Computed values

| compound | space group | case | method | result |
|---|---|---|---|---|
| Ca₂C₆Te | P-3m1, no. 164 | wavelength: 633, thickness: 10 | PBE | lowest plasma energy ħω_p over all polarisations 1.22 eV; transparency bandwidth above the lowest plasmon energy 0.00 eV; reflectivity at 633 nm 39 %; plasmonic FOM (−Re ε/Im ε) at 633 nm 0.37; CIE 1976 lightness (L*) 53; CIELAB a* 22 |
| CaSn | Cmcm | - | r²SCAN | lowest plasma energy ħω_p over all polarisations 2.29 eV; fraction of incident solar radiation absorbed by a flat surface 59 %; plasmonic FOM (−Re ε/Im ε) at 532 nm 0.00; reflectivity at 532 nm 46 %; daylight transmittance at a film thickness of 10 nm 23 %; reflectance contrast between polarisations at 532 nm 28 points |
| Li₃Ag₃H₂ | R-3m, no. 166 | - | r²SCAN | lowest plasma energy ħω_p over all polarisations 1.55 eV; fraction of incident solar radiation absorbed by a flat surface 26 %; plasma frequency anisotropy ω_p,mid/ω_p,max along the principal axes 1 |
| Ti₃Ta₂Mo₂Zn | P4/mmm, no. 123 | wavelength: 633, thickness: 10 | r²SCAN | lowest plasma energy ħω_p over all polarisations 2.42 eV; reflectivity at 633 nm 60 %; plasmonic FOM (−Re ε/Im ε) at 633 nm 0.12; CIE 1976 lightness (L*) 80; CIELAB a* 3; b* 4 |